Computed values

Q: What does r²SCAN+rVV10 with HSE06 band edges give for interstitial Ti in Mg3CdTe4 in P-43m (an ordered alloy, in the growth that favours it most, with chemical potentials relative to the elements of -0.69 eV for Ti) (remark: a lower state may be missing; the defect may not keep this charge in a larger cell; an unsure finite-size correction; not checked against measurements)?
A: The formation energy with Fermi level at valence band top (charge +4) is -0.84 eV.

Q: What does ωB97X-D3(BJ) give for the gas-phase oxidative addition NbHCp2 + NH3 → NbH2(NH2)Cp2?
A: The N-H distance (broken bond, in the product) is 2.16 Å, the N-H Mayer bond order (broken bond, in the product) is 0.00, the Nb-N distance (new bond in the product) is 2.07 Å, the Nb-N Mayer bond order (new bond in the product) is 1.04, the Nb-H distance (new bond in the product) is 1.73 Å and the Nb-H Mayer bond order (new bond in the product) is 0.84.

Q: What does HSE06 on r²SCAN geometries give for an O atom (bonded to 1 Ga and 2 Zn; 2.68 Å from the defect) at interstitial H (charge -1; as H on metal; nearest metals Zn at 1.6 Å, Zn at 1.8 Å, Ga at 2.8 Å, Zn at 2.9 Å and Zn at 2.9 Å) in a-Ga-Zn-O (cation ratio Ga:Zn = 1:1) (remark: such values missed their lab check; a learned potential made the glass; usually not the lowest form at this charge)?
A: The quadrupole coupling C_Q of ¹⁷O is 3.42 MHz.

Task: estimate the r²SCAN result for Ni diffusion along the coincidence-site-lattice interface between Rh(111) and β-Si₃N₄(0001) (25:3 surface unit cells, twist angle 30°, in-plane strain in Si₃N₄ of 2% and 2%) (remark: this method missed its lab check; an idealized interface).
Answer: activation energy including any defect formation (along [-101]) 2.68 eV, activation energy including any defect formation (along [1-21]) 2.68 eV, activation energy in the easiest direction minus the bulk's -0.76 eV and activation energy in the easiest direction minus the bulk's, plus the segregation energy -1.09 eV

Task: estimate the r²SCAN on HSE06 geometries result for Hf on the Al site paired with Mg on the Al site in wurtzite AlN (charge -1, spin 1/2, about Cs symmetry, nucleus: Al with 4 N at 1.87 to 1.91 Å, 3.25 Å from the atom with the most spin).
Answer: quadrupole coupling eQVzz/h of ²⁷Al 3.19 MHz and net spin on the atom (in its Voronoi cell) 0.011 electrons

Task: estimate the TASK on r²SCAN geometries result for AlSb:Ge (F-43m, N_Ge = 2.7×10²⁰ cm⁻³, 1.56% of Sb sites) (neutral dopants in a periodic supercell, lattice constants fixed at the undoped r2SCAN+rVV10 values, without SOC) (remark: the same calculation in HSE06 missed its lab check).
Answer: optical effective mass of the holes 0.402 m_e and unscreened plasma energy 0.958 eV

Task: estimate the r²SCAN+rVV10 result for the reaction Si2H6(g) → SiH3* + SiH3* (dissociative adsorption; SiH3 goes to the In atom and SiH3 to the P atom) at two top atoms that face each other across a trough (bare In and bare P) on clean (110) surface of InP (1.47 nm² supercell) (remark: this method missed its lab check on barriers).
Answer: activation barrier (from the adsorbed state) 0.87 eV, transition-state energy (relative to the separated reactants) 0.23 eV, reverse barrier 0.87 eV and overall barrier (largest rise from any state to a later one) 0.87 eV

Task: estimate the RPBE on r²SCAN geometries result for Zr_i in amorphous Cu₅₀Zr₅₀ (optimized from starting points in the largest free-volume pockets, avg. over sites) (remark: the same calculation in r2SCAN missed its lab check; a learned potential made the glass; single hops understate the barrier to diffusion).
Answer: barrier of the easiest single hop 1.14 eV

Q: What does HISS give for an N vacancy with added O near the interface of Al2SiO5 on GaN(0001) (1.5 Å into the GaN from interface 1, the Ga face, (0001), of GaN against Al2SiO5) (remark: one site in one model; a metastable level in HSE06; the same calculation in HSE06 missed its lab check)?
A: The transition level above valence band of GaN (0/-1) is 3.99 eV.

Task: estimate the rev-vdW-DF2 result for the reaction AlH3(N(CH3)3)* → AlH3* + N(CH3)3* on Al-terminated γ-TiAl(110) precovered with 7.3 Br per nm² (surface cell area 1.37 nm²) (remark: this method missed its lab check on clean surfaces' barriers; the layer has a lower arrangement that the search missed; the barrier may be too high, as the path starts above the reactants' lowest state; the saddle has no imaginary mode on a rigid slab; the surface itself rearranges; counts from the reactant's rearranged layer; the top may be too high, as its layer is in a higher form than the reactant's; may include a further rebuilding of the surface).
Answer: energy of the transition state less that on the clean surface, both relative to the gas -0.02 eV

Task: estimate the HSE06-D3(BJ) on r²SCAN+rVV10 geometries result for a bilayer of GaSe-type GaInS2 (S-Ga-In-S from the bottom) on GaSe-type GaInS2 (S-In-Ga-S from the bottom) in AbbA AbbA stacking (atomic planes listed from the bottom, A/B/C for anions and a/b/c for cations) (remark: not checked against measurements; sensitive to the layer spacing, which this method didn't relax).
Answer: energy relative to AbbA BccB stacking 105.66 meV per unit cell

Q: What does r²SCAN give for a Ga atom (neighbours O at 1.86, 1.88 and 1.94 Å; H at 1.54 Å; nearest metal Ga at 3.12 Å; 1.54 Å from the defect) at interstitial H (charge -1; as H on metal; nearest metals Ga at 1.5 Å, Ga at 2.5 Å, Ga at 3.0 Å, Ga at 3.1 Å and Ga at 3.3 Å) in a-In-Ga-O (cation ratio In:Ga = 1:2) (remark: not checked against measurements; a learned potential made the glass; usually not the lowest form at this charge; without the cell's charged background, about 0.2 eV higher per unit of positive charge; with the core hole its sign may differ)?
A: The initial-state Ga 1s binding-energy shift (relative to its element's mean in the defect-free film) is -0.22 eV and the initial-state Ga 1s binding-energy shift (relative to the same atom without the defect) is -0.12 eV.

Q: What does r²SCAN give for a Zn atom (bonded to 4 O; 3.64 Å from the defect) at an O vacancy (charge 0; the missing O was bonded to 2 In and 1 Zn; nearest metals In at 1.7 Å, In at 2.2 Å, Zn at 2.4 Å, In at 3.0 Å and In at 3.1 Å) in amorphous multicomponent oxide with In, Ga and Zn cations in a mole ratio of 2:1:3 (remark: such values missed their lab check; a learned potential made the glass)?
A: The quadrupole coupling C_Q of ⁶⁷Zn is 12.6 MHz and the field-gradient asymmetry η is 0.86.

Q: What does HSE give for Ge on the Y site in cubic Y₂O₃ in Ia3̄ (charge 0, spin 1/2, on the Y site with 6 O at a mean 2.28 Å, about C3 symmetry, nucleus: Y with 6 O at 2.27 to 2.32 Å, 5.45 Å from the atom with the most spin, mean of 3 alike) (remark: this charge is never the stable one; the isotropic part lacks core polarization)?
A: The isotropic ⁸⁹Y hyperfine coupling a is -0.84 MHz and the axial ⁸⁹Y hyperfine coupling b (A∥ = a + 2b) is -0.04 MHz.

Task: estimate the LC-ωPBE-D3(BJ)/SMD//B3LYP-D4 with no outer waters result for the aqueous conversion of [Ti(HPO4)2(OH)2(H2O)]²⁻ (distorted octahedral, singlet, ligand bound by 3 phosphoryl O, protonated at phosphoryl O ×2) to [Ti(HPO4)2(OH)2]²⁻ (trigonal bipyramidal, singlet, ligand bound by 3 phosphoryl O, protonated at phosphoryl O ×2) (balanced by liquid water; ligand, in any protonation state: phosphate) (remark: not checked against measurements).
Answer: standard Gibbs energy change at 25 °C -6.4 kJ/mol

Q: What does RPBE//rev-vdW-DF2 give for CH₃CH₂CHC adsorbed on the (101̄1) facet of Ni₂Al₃ with Al as the terminating layer (remark: the same calculation in rev-vdW-DF2 missed its lab check)?
A: The formation energy (against CH4(g) and H2(g)) is 3.81 eV.